DFT results

compound; system; method; remark; result
C2H2N3⁻ binding to [Fe(H2O)6]³⁺ in water (giving [Fe(C2H3N3)(OH)(H2O)4]²⁺ + H2O); ligand, in any protonation state: 1,2,3-triazole; LC-ωPBE-D3(BJ)/SMD//B3LYP-D4 with no outer waters; "the same calculation in ωB97M-V/SMD missed its lab check; the method's mean absolute error on like measurements is 8.8 log units"; log10 of the binding constant at 25 °C 24.3
NO3⁻ binding to [Ru(H2O)6]³⁺ in water (giving [Ru(NO3)(H2O)5]²⁺ + H2O); ligand, in any protonation state: nitrate; LC-ωPBE-D3(BJ)/SMD//B3LYP-D4 with no outer waters; "the same calculation in ωB97M-V/SMD missed its lab check; the method's mean absolute error on like measurements is 8.8 log units"; log10 of the binding constant at 25 °C 5.5
displacement of one H2O from [Co(H2O)6]²⁺(aq) by NCS⁻(aq) to form [Co(NCS)(H2O)5]⁺(aq); ligand, in any protonation state: thiocyanate; ωB97M-V/SMD//B3LYP-D4 with 12 explicit outer waters; "this method missed its lab check; the method's mean absolute error on like measurements is 1.8 log units"; "log10 of the binding constant at 25 °C 4.8; standard Gibbs energy of reaction at 25 °C -27.1 kJ/mol"
binding of F⁻ to [NbF6(H2O)]⁻ in water to give [NbF7]²⁻ and H2O; -; r2SCAN-D4/SMD//B3LYP-D4 with 12 explicit outer waters; "the same calculation in ωB97M-V/SMD missed its lab check; the method's mean absolute error on like measurements is 1.9 log units"; log10 of the binding constant at 25 °C 1.9
[Zn(NH3)4]²⁺ + NH3 = [Zn(NH3)5]²⁺ (aqueous); -; LC-ωPBE-D3(BJ)/SMD//B3LYP-D4 with no outer waters; "the same calculation in ωB97M-V/SMD missed its lab check; the method's mean absolute error on like measurements is 8.8 log units"; log10 of the binding constant at 25 °C -1.9
[Ir(H2O)6]^3+ + NH3 <=> [Ir(NH3)(H2O)5]^3+ + H2O (aqueous); -; ωB97M-V/SMD//B3LYP-D4 with no outer waters; "this method missed its lab check; the method's mean absolute error on like measurements is 8.1 log units"; "log10 of the binding constant at 25 °C 15.1; standard Gibbs energy of reaction at 25 °C -86.3 kJ/mol"
the aqueous equilibrium [Cr(H2O)6]³⁺ + H3SiO4⁻ ⇌ [Cr(H3SiO4)(H2O)5]²⁺ + H2O; ligand, in any protonation state: silicate; r2SCAN-D4/SMD//B3LYP-D4 with 12 explicit outer waters; "the same calculation in ωB97M-V/SMD missed its lab check; the method's mean absolute error on like measurements is 1.9 log units"; log10 of the binding constant at 25 °C 4.4
[Sr(H2O)9]²⁺(aq) + NH3(aq) ⇌ [Sr(NH3)(H2O)8]²⁺(aq) + H2O; -; ωB97M-V/C-PCM//B3LYP-D4 with no outer waters; the same calculation in ωB97M-V/SMD missed its lab check; log10 of the binding constant at 25 °C -1.8
[Co(C2H7NO)(H2O)4]²⁺ + C2H7NO = [Co(C2H7NO)2(H2O)2]²⁺ + 2 H2O (aqueous); ligand, in any protonation state: ethanolamine; r2SCAN-D4/SMD//B3LYP-D4 with 12 explicit outer waters; "the same calculation in ωB97M-V/SMD missed its lab check; the method's mean absolute error on like measurements is 1.9 log units"; log10 of the binding constant at 25 °C 5.3
[Ni(H2O)6]²⁺ + C3H10N2 = [Ni(C3H10N2)(H2O)4]²⁺ + 2 H2O (aqueous); ligand, in any protonation state: 1,3-diaminopropane; PBE0-D3(BJ)/SMD//B3LYP-D4 with 12 explicit outer waters; "the same calculation in ωB97M-V/SMD missed its lab check; the method's mean absolute error on like measurements is 2.2 log units"; log10 of the binding constant at 25 °C 12.9
[Ga(NH3)2(H2O)4]^3+ + NH3 <=> [Ga(NH3)3(H2O)3]^3+ + H2O (aqueous); -; PBE0-D3(BJ)/SMD//B3LYP-D4 with no outer waters; "the same calculation in ωB97M-V/SMD missed its lab check; the method's mean absolute error on like measurements is 8.8 log units"; log10 of the binding constant at 25 °C 6.9
complexation equilibrium [ScF(H2O)5]²⁺ + F⁻ ⇌ [ScF2(H2O)4]⁺ + H2O in water; -; ωB97M-V/C-PCM//B3LYP-D4 with no outer waters; the same calculation in ωB97M-V/SMD missed its lab check; log10 of the binding constant at 25 °C 25.0
the aqueous equilibrium [Cu(C3H4N2)(H2O)4]²⁺ + C3H4N2 ⇌ [Cu(C3H4N2)2(H2O)4]²⁺; ligand, in any protonation state: imidazole; LC-ωPBE-D3(BJ)/SMD//B3LYP-D4 with no outer waters; "the same calculation in ωB97M-V/SMD missed its lab check; the method's mean absolute error on like measurements is 8.8 log units"; log10 of the binding constant at 25 °C 6.2
the aqueous equilibrium [Ce(H2O)8]³⁺ + NO3⁻ ⇌ [Ce(NO3)(H2O)8]²⁺; ligand, in any protonation state: nitrate; ωB97M-V/SMD//B3LYP-D4 with no outer waters; "this method missed its lab check; the method's mean absolute error on like measurements is 8.1 log units"; "log10 of the binding constant at 25 °C 1.0; standard Gibbs energy of reaction at 25 °C -5.7 kJ/mol"
stepwise complex formation equilibrium [CrCl3(H2O)3] + Cl⁻ ⇌ [CrCl4(H2O)2]⁻ + H2O in aqueous medium; -; LC-ωPBE-D3(BJ)/SMD//B3LYP-D4 with no outer waters; "the same calculation in ωB97M-V/SMD missed its lab check; the method's mean absolute error on like measurements is 8.8 log units"; log10 of the binding constant at 25 °C 3.6
aqueous-phase ligand exchange [In(C2O4)(H2O)4]⁺ + C2O4²⁻ → [In(C2O4)2(H2O)2]⁻ + 2 H2O; ligand, in any protonation state: oxalate; LC-ωPBE-D3(BJ)/SMD//B3LYP-D4 with no outer waters; "the same calculation in ωB97M-V/SMD missed its lab check; the method's mean absolute error on like measurements is 8.8 log units"; log10 of the binding constant at 25 °C 17.7
the aqueous equilibrium [Fe(C6H4O2)(H2O)4]⁺ + C6H4O2²⁻ ⇌ [Fe(C6H4O2)2(H2O)2]⁻ + 2 H2O; ligand, in any protonation state: catecholate; r2SCAN-D4/SMD//B3LYP-D4 with no outer waters; "the same calculation in ωB97M-V/SMD missed its lab check; the method's mean absolute error on like measurements is 8.8 log units; a ligand is largely a radical, so the oxidation state is only formal"; log10 of the binding constant at 25 °C 31.6
reaction of [Zn(H2O)6]²⁺ with C4H4O6²⁻ in water to give [Zn(C4H4O6)(H2O)5] and H2O; ligand, in any protonation state: L-tartrate; ωB97M-V/SMD//B3LYP-D4 with no outer waters; "this method missed its lab check; the method's mean absolute error on like measurements is 8.1 log units"; "log10 of the binding constant at 25 °C 8.5; standard Gibbs energy of reaction at 25 °C -48.6 kJ/mol"
CH3S⁻ binding to [Ru(H2O)6]³⁺ in water (giving [Ru(CH3S)(H2O)5]²⁺ + H2O); ligand, in any protonation state: methanethiolate; LC-ωPBE-D3(BJ)/SMD//B3LYP-D4 with no outer waters; "the same calculation in ωB97M-V/SMD missed its lab check; the method's mean absolute error on like measurements is 8.8 log units"; log10 of the binding constant at 25 °C 36.2
uptake of dissolved C2H3N by the aqueous [Cu(H2O)4]⁺ cation to form [Cu(C2H3N)(H2O)3]⁺ with loss of one H2O; ligand, in any protonation state: acetonitrile; r2SCAN-D4/SMD//B3LYP-D4 with 12 explicit outer waters; "the same calculation in ωB97M-V/SMD missed its lab check; the method's mean absolute error on like measurements is 1.9 log units"; log10 of the binding constant at 25 °C 8.1
[Ru(H2O)6]²⁺(aq) + C3H4N2(aq) ⇌ [Ru(C3H4N2)(H2O)5]²⁺(aq) + H2O; ligand, in any protonation state: imidazole; r2SCAN-D4/SMD//B3LYP-D4 with 12 explicit outer waters; "the same calculation in ωB97M-V/SMD missed its lab check; the method's mean absolute error on like measurements is 1.9 log units; a structure keeps a stray imaginary mode"; log10 of the binding constant at 25 °C 11.1
the aqueous equilibrium [Mn(H2O)6]²⁺ + C2H6O7P2²⁻ ⇌ [Mn(C2H6O7P2)(H2O)4] + 2 H2O; ligand, in any protonation state: 1-hydroxyethane-1,1-diphosphonate; r2SCAN-D4/SMD//B3LYP-D4 with 12 explicit outer waters; "the same calculation in ωB97M-V/SMD missed its lab check; the method's mean absolute error on like measurements is 1.9 log units"; log10 of the binding constant at 25 °C 6.3
[Mg(H2O)6]²⁺ + C2H4NO2⁻ = [Mg(C2H4NO2)(H2O)4]⁺ + 2 H2O (aqueous); ligand, in any protonation state: glycinate; LC-ωPBE-D3(BJ)/SMD//B3LYP-D4 with no outer waters; "the same calculation in ωB97M-V/SMD missed its lab check; the method's mean absolute error on like measurements is 8.8 log units"; log10 of the binding constant at 25 °C 9.9
[Ca(H2O)9]²⁺ + NH3 = [Ca(NH3)(H2O)7]²⁺ + 2 H2O (aqueous); -; PBE0-D3(BJ)/SMD//B3LYP-D4 with no outer waters; "the same calculation in ωB97M-V/SMD missed its lab check; the method's mean absolute error on like measurements is 8.8 log units"; log10 of the binding constant at 25 °C 4.9
the aqueous equilibrium [Cu(H2O)6]²⁺ + HO2⁻ ⇌ [Cu(HO2)(H2O)4]⁺ + 2 H2O; ligand, in any protonation state: peroxide; ωB97M-V/C-PCM//B3LYP-D4 with no outer waters; the same calculation in ωB97M-V/SMD missed its lab check; log10 of the binding constant at 25 °C 22.4
[Co(H2O)6]²⁺(aq) + NH3(aq) ⇌ [Co(NH3)(H2O)5]²⁺(aq) + H2O; -; ωB97M-V/SMD//B3LYP-D4 with 12 explicit outer waters; "this method missed its lab check; the method's mean absolute error on like measurements is 1.8 log units"; "log10 of the binding constant at 25 °C 5.0; standard Gibbs energy of reaction at 25 °C -28.4 kJ/mol"
the aqueous equilibrium [Co(H2O)6]²⁺ + C4H4NO2⁻ ⇌ [Co(C4H4NO2)(H2O)5]⁺ + H2O; ligand, in any protonation state: succinimidate; LC-ωPBE-D3(BJ)/SMD//B3LYP-D4 with no outer waters; "the same calculation in ωB97M-V/SMD missed its lab check; the method's mean absolute error on like measurements is 8.8 log units"; log10 of the binding constant at 25 °C 10.8
the aqueous equilibrium [Cr(H2O)6]³⁺ + C6H5O7³⁻ ⇌ [Cr(C6H5O7)(H2O)3] + 3 H2O; ligand, in any protonation state: citrate; ωB97M-V/SMD//B3LYP-D4 with 12 explicit outer waters; "this method missed its lab check; the method's mean absolute error on like measurements is 1.8 log units"; "log10 of the binding constant at 25 °C 18.9; standard Gibbs energy of reaction at 25 °C -107.8 kJ/mol"
[Mn(NH3)3(H2O)3]²⁺(aq) + NH3(aq) ⇌ [Mn(NH3)4(H2O)2]²⁺(aq) + H2O; -; LC-ωPBE-D3(BJ)/SMD//B3LYP-D4 with no outer waters; "the same calculation in ωB97M-V/SMD missed its lab check; the method's mean absolute error on like measurements is 8.8 log units"; log10 of the binding constant at 25 °C 3.2
[Cd(H2O)7]²⁺ + C5H7O2⁻ = [Cd(C5H7O2)(H2O)4]⁺ + 3 H2O (aqueous); ligand, in any protonation state: acetylacetonate; PBE0-D3(BJ)/SMD//B3LYP-D4 with 12 explicit outer waters; "the same calculation in ωB97M-V/SMD missed its lab check; the method's mean absolute error on like measurements is 2.2 log units"; log10 of the binding constant at 25 °C 8.0
C2H3N4⁻ binding to [In(H2O)6]³⁺ in water (giving [In(C2H4N4)(OH)(H2O)4]²⁺ + H2O); ligand, in any protonation state: 3-amino-1,2,4-triazole; ωB97M-V/SMD//B3LYP-D4 with no outer waters; "this method missed its lab check; the method's mean absolute error on like measurements is 8.1 log units"; "log10 of the binding constant at 25 °C 21.7; standard Gibbs energy of reaction at 25 °C -123.7 kJ/mol"
[Mn(H2O)6]²⁺(aq) + C2H3N3(aq) ⇌ [Mn(C2H3N3)(H2O)5]²⁺(aq) + H2O; ligand, in any protonation state: 1,2,4-triazole; ωB97M-V/C-PCM//B3LYP-D4 with no outer waters; the same calculation in ωB97M-V/SMD missed its lab check; log10 of the binding constant at 25 °C 2.4